* a-Ga2O3, Ga atom (bonded to 6 O at 1.91 to 2.25 Å), quenched, defect-free, sample ID 2: HSE06 on r2SCAN geometries (remark: such values missed their lab check; a learned potential made the glass) ⁷¹Ga QCC (C_Q) 17.6 MHz
* amorphous InGaZnO4 with a low mass density of 5.53 g cm⁻³, Ga atom (bonded to 4 O; 3.36 Å from the defect) at interstitial H (charge +1; as a hydroxyl; nearest metals Zn at 2.4 Å, Zn at 2.5 Å, Zn at 2.7 Å, In at 3.1 Å and Ga at 3.4 Å): r2SCAN (remark: such values missed their lab check; a learned potential made the glass; includes a lasting rearrangement of the glass) ⁷¹Ga QCC (C_Q) -19.4 MHz, asymmetry η_Q of the quadrupole coupling tensor 0.22
* amorphous phase of In-Ga-Zn-O with 1:4:1 cation stoichiometry, Ga atom (bonded to 4 O; 3.81 Å from the defect) at an O vacancy holding two H (charge +2; as one H on metal and a hydroxyl; the missing O was bonded to 3 Ga; nearest metals Ga at 1.8 Å, Ga at 2.4 Å, Ga at 2.8 Å, Ga at 2.9 Å and Ga at 3.1 Å): HSE06 on r2SCAN geometries (remark: such values missed their lab check; a learned potential made the glass) ⁷¹Ga QCC (C_Q) 23.6 MHz